Calculated properties

B3LYP-D4/C-PCM predicts that the first transition state in the aqueous cleavage of the In-N bond of InCl2(H2O)-NHIn(OH)2(H2O) (a cluster model of InN) by H2O2 (keeping its O-O bond) (3 further explicit waters, etchant at 1 mol/L, a path on which the metal first binds the new group; at this point: In-O forms and H transfer) has a In-N distance (bond to the leaving group) of 2.181 Å, a magnitude of the imaginary frequency of 572 cm-1, a In-O distance (forming bond) of 2.443 Å and an angle between the forming bond and the bond to the leaving group of 80 degrees.